MgCdSi2P4 (I-4)
functional: DFT-r2SCAN
calculated band gap: 1.7 eV